Task: estimate the hybrid DFT (HSE06) result for the Ti-Ta-Nb-Cu compound Ti2TaNbCu8 in C2/m.
Answer: volume 13.4 Å³ per atom

Task: estimate the OFR2 result for Ba4GeP in P4/mmm.
Answer: energy of formation -0.76 eV per atom

Task: estimate the DFT (LDA) result for CoNi2Si3P6 in C2.
Answer: computed band gap 0.00 eV

Task: estimate the DFT (r2SCAN) result for the cesium potassium gold selenide CsKAu2Se2 in Amm2.
Answer: volume 34.1 Å³ per atom

Task: estimate the DFT (PBEsol) result for the magnesium beryllium tin phosphide MgBeSn2P4 in I-4.
Answer: bulk modulus 69 GPa

Task: estimate the HSE12s result for the vanadium nickel gallium carbide V4NiGaC2 in P-6m2.
Answer: computed band gap 0.00 eV

Task: estimate the hybrid DFT (HSE06) result for SrTaIr in P4/nmm (remark: without LO-TO splitting).
Answer: top optical phonon 196 cm⁻¹

Q: What does rSCAN give for the cesium yttrium sulfide CsYS2 in R3m?
A: The volume is 29.1 Å³ per atom.

Q: What does hybrid DFT (HSE06) give for LuOsSi3 in I4mm?
A: The lowest optical phonon at the zone centre (negative if imaginary) is 95.85 cm⁻¹.

Task: estimate the DFT (r2SCAN) result for VTiSi in P4/nmm (on the lattice of ZrTiSi).
Answer: density of states within about 0.2 eV of the Fermi level 1.145 states/eV per atom, Drude plasma energy (mean over directions) 3.410 eV, Drude plasma energy (in the basal plane) 3.847 eV, Drude plasma energy (along c) 2.300 eV, resistivity times mean free path, ρλ (mean over directions) 12.12 10⁻¹⁶ Ω m² and resistivity times mean free path, ρλ (in the basal plane) 9.828 10⁻¹⁶ Ω m²

Task: estimate the PET-MAD-S 1.6+D3(BJ) (machine-learned potential) result for KCuAl2Se4 in I-4 (remark: without LO-TO splitting).
Answer: top optical phonon 374 cm⁻¹

Task: estimate the DFT (PBEsol) result for GaHO2 in R3m.
Answer: computed band gap 3.72 eV
Experiment gives GaHO2 (α, orthorhombic, Pnma) an optical gap of 5.27 eV (direct allowed, sol-gel film on quartz annealed at 300 C, UV-VIS absorption).

Q: What does WC give for BSi2P in I-42d?
A: The computed band gap is 0.25 eV.

Task: estimate the DFT (r2SCAN) result for the Lu-Zr-Cu-Ga compound LuZrCu2Ga2 in P-6m2.
Answer: energy of formation -0.53 eV per atom

Q: What does DFT (PBEsol) give for CsHS in P2_1/m ((010) in-plane biaxial strain of +1%)?
A: The volume is 29.8 Å³ per atom.

Q: What does optB88-vdW+U give for the silver magnesium indium sulfide AgMgInS3 in Cm?
A: The mean electron mass is 0.16 electron masses.